First-principles data

Task: estimate the r2SCAN result for La on Ca's site next to interstitial F in CaF2 (Fm-3m) (charge 0, atom: Ca with 9 F at 2.34 to 2.67 Å, 2.7 Å from the defect).
Answer: Ca Bader charge q (ground state) 1.70 e and Δq_Bader(Ca) relative to the pristine bulk 0.01 e

Task: estimate the r2SCAN result for Ca migration by the vacancy mechanism in Mo3Si (Pm-3n) (on Mo's site, paired with a vacancy of Mo).
Answer: net atomic charge of Ca from Bader analysis, lowest-energy state 1.22 e, Ca magnetic moment in the lowest-energy configuration 0 μB, ground-state relaxation volume 1.9 Å³, shortest Ca-Si distance in the lowest-energy state 2.68 angstrom and shortest Ca-Mo distance in the lowest-energy state 2.92 angstrom

Q: What does r2SCAN give for Ca on Zr's site next to N on O's site in monoclinic ZrO2 (P21/c) (charge +3, on the O site with 3 Zr at 2.05 to 2.16 Å, atom: Ca with 6 O at 2.15 to 2.35 Å, part of the defect)?
A: The Ca Bader charge q (ground state) is 1.56 e.

Task: estimate the r2SCAN result for the Ca_Si defect in Pd₂Si (dipalladium silicide) (P6̄2m, No. 189) (most favorable crystallographically distinct site).
Answer: Ca Bader charge 1.30 e, Ca magnetic moment 0 μB, Ω_rel 15.3 Å³, nearest Ca–Pd separation 2.66 angstrom and nearest Ca–Si separation 3.33 angstrom

Task: estimate the r2SCAN result for the Ca_Si defect in MoSi₂ (moly disilicide) (I4/mmm, No. 139).
Answer: Ca Bader charge 1.10 e, Ca magnetic moment 0 μB, Ω_rel 13.3 Å³, nearest Ca–Mo separation 2.69 angstrom and nearest Ca–Si separation 2.71 angstrom

Q: What does r2SCAN give for Ca diffusing by the vacancy mechanism in TiB₂ (titanium diboride) (P6/mmm, No. 191) (occupying the Ti lattice site, associated with a missing Ti atom)?
A: The Bader atomic charge of calcium in the transition-state configuration is 1.11 e, the transition-state calcium magnetic moment is 0 μB, the saddle-point relaxation volume is 12.0 Å³, the closest Ca-B contact in the saddle-point configuration is 2.43 angstrom and the closest Ca-Ti contact in the saddle-point configuration is 2.60 angstrom.

Task: estimate the r2SCAN result for the Ca_Mo defect in Mo (molybdenum) (Im3̄m, No. 229).
Answer: Ca Bader charge 1.05 e, Ca magnetic moment 0 μB, Ω_rel 5.8 Å³ and nearest Ca–Mo separation 2.81 angstrom